First-principles data

Bi4ScPaCa2 [P2/m, no. 10]; HSE06; calculated band gap: 0.38 eV
PtVHf2 [P4/mmm, no. 123]; r²SCAN; plasma frequency: 4.27 eV; rms Fermi velocity: 4.30 ×10⁵ m/s; resistivity times mean free path: 12.9 ×10⁻¹⁶ Ω m²; lowest plasma frequency: 3.62 eV; highest plasma frequency: 4.56 eV; resistivity times mean free path along best axis: 11.9 ×10⁻¹⁶ Ω m²
H [P63/mmc, no. 194]; r2SCAN+rVV10; mean Bader charge (H): 0.00 e
Mn3Si2Te6 [P-31c, no. 163]; r2SCAN+rVV10; electron density of states mass: 0.80 m_e; effective density of conduction states at 300 K: 1.8e+19 per cm³; distance to the next conduction band of its spin: 0.00 eV; distance to the conduction bottom of the other spin: 0.16 eV; hole mass: 0.46 m_e; hole density of states mass: 0.57 m_e
RhCs2Se2 [Immm, no. 71]; HSE06; calculated band gap: 1.09 eV
Ga3Zn5Ca2 [Ibam, no. 72]; r²SCAN; mean Bader charge (Ca): 1.40 e; mean Bader charge (Zn): -0.27 e; mean Bader charge (Ga): -0.48 e
In2ZnSe2S2 [P1, no. 1]; r2SCAN+rVV10; field gradient Vzz (Zn): -0.94 ×10²¹ V/m²; field gradient's asymmetry (Zn): 0.64; quadrupole coupling size (Zn): 2.76 MHz; highest NQR line (Zn): 0.776 MHz
Ni6Pt5Cu [Immm]; r²SCAN; site moments (Cu): 0.05 μB
BiDy2Rb3Te6 [C2/m, no. 12]; HSE06 (remark: 4f levels left out); calculated least direct gap: 2.95 eV
Zn4CuPt3Sr2 [P-4m2, no. 115]; r²SCAN; interband ε2 (0.5 eV): 65; interband ε2 (0.75 eV): 41; interband ε2 (1 eV): 41; interband ε2 (1.25 eV): 33; interband ε2 (1.5 eV): 23; interband ε2 (2 eV): 16
Zn5Cu2Ca [Immm, no. 71]; r²SCAN; width of hyperbolic range: 0.00 eV; mean interband ε2 from 800 to 2500 nm: 52
LaIrSn2 [Cmcm]; r²SCAN; states at Fermi level with spin-orbit coupling: 0.45 per eV per atom
Ir2Ni3La [Cmmm, no. 65]; r²SCAN; resistivity times mean free path along worst axis: 14.0 ×10⁻¹⁶ Ω m²
BaSrInSn [Amm2]; r²SCAN; nearest neighbours (In–Sn): 2.98 Å; nearest neighbours (Sr–Sn): 3.55 Å; nearest neighbours (Ba–In): 3.60 Å
In3Rh4Y [R-3m, no. 166]; r²SCAN; mean Bader basin volume (Y): 13.2 Å³; mean Bader basin volume (Rh): 19.2 Å³; mean Bader basin volume (In): 15.9 Å³
GaPdSrGe2 [I-4m2, no. 119]; r²SCAN; resistivity times mean free path along worst axis: 25.6 ×10⁻¹⁶ Ω m²